First-principles data

monoclinic CrTiCN in Cm, monoclinic | PBEsol | shortest distance from Cr to its first shell of neighbours: 2.022 Å | longest distance from Cr to its first shell of neighbours: 2.101 Å